Calculated properties

HfZr2W3N6 (P3); PET-MAD-S 1.6 (machine-learned potential); heat of formation -1.08 eV per atom